[at 0 K, r2SCAN] tetragonal Ba2TiSi2O8 in P4bm: maximum clamped Pockels coefficient r^S = 4.83 pm/V, maximum clamped electro-optic figure of merit n³r = 27.0 pm/V, maximum clamped electro-optic figure of merit n³r/ε (ε along the field) = 2.08 pm/V
[at 0 K, the Pockels tensor] TlF-I: maximum clamped Pockels coefficient r^S = 0.00 pm/V, maximum clamped electro-optic figure of merit n³r/ε (ε along the field) = 0.00 pm/V, maximum clamped electro-optic figure of merit n³r = 0.00 pm/V
[at 0 K, r2SCAN] tetragonal KAg2VO4 in I-42m: maximum clamped Pockels coefficient r^S = 5.97 pm/V, n³r^S in the optimum orientation = 56.5 pm/V, highest ratio of constant-strain n³r to relative permittivity along the field = 4.20 pm/V
[at 0 K, r2SCAN] cubic NaLaRuH6 in F-43m: maximum clamped Pockels coefficient r^S = 9.93 pm/V, n³r^S in the optimum orientation = 108.1 pm/V, highest ratio of constant-strain n³r to relative permittivity along the field = 9.11 pm/V
[at 0 K, r2SCAN+rVV10] orthorhombic CaMgTe2 in Pmc21: maximum clamped Pockels coefficient r^S = 10.34 pm/V, n³r^S in the optimum orientation = 144.2 pm/V, highest ratio of constant-strain n³r to relative permittivity along the field = 7.57 pm/V
[at 0 K, r2SCAN+rVV10] hexagonal Cs2MgGeBr6 in P63mc: maximum clamped Pockels coefficient r^S = 10.59 pm/V, maximum clamped electro-optic figure of merit n³r = 72.4 pm/V, maximum clamped electro-optic figure of merit n³r/ε (ε along the field) = 4.96 pm/V
[at 0 K, PBEsol] Ca3La(BO3)3 in Ama2: maximum clamped Pockels coefficient r^S = 3.91 pm/V, maximum clamped electro-optic figure of merit n³r = 22.1 pm/V, highest ratio of constant-strain n³r to relative permittivity along the field = 1.38 pm/V
[at 0 K, r2SCAN] monoclinic AuAlGeSe4 in C2: maximum clamped Pockels coefficient r^S = 2.99 pm/V, highest ratio of constant-strain n³r to relative permittivity along the field = 6.28 pm/V, n³r^S in the optimum orientation = 38.1 pm/V
[at 0 K, r2SCAN+rVV10] SrCaTi2O6 in Pmc21: maximum clamped Pockels coefficient r^S = 64.09 pm/V, n³r^S in the optimum orientation = 820.0 pm/V, highest ratio of constant-strain n³r to relative permittivity along the field = 7.28 pm/V
[at 0 K, PBEsol] triclinic K4Ge2SiTe6 in P1: maximum clamped Pockels coefficient r^S = 5.86 pm/V, maximum clamped electro-optic figure of merit n³r = 128.7 pm/V, highest ratio of constant-strain n³r to relative permittivity along the field = 8.06 pm/V
[at 0 K, r2SCAN] tetragonal Li3AgAl4Te8 in P-4: maximum clamped Pockels coefficient r^S = 3.17 pm/V, n³r^S in the optimum orientation = 47.0 pm/V, highest ratio of constant-strain n³r to relative permittivity along the field = 5.82 pm/V
[at 0 K, r2SCAN] tetragonal KTlAl2Te4 in I-4: maximum clamped Pockels coefficient r^S = 12.17 pm/V, n³r^S in the optimum orientation = 223.1 pm/V, highest ratio of constant-strain n³r to relative permittivity along the field = 12.96 pm/V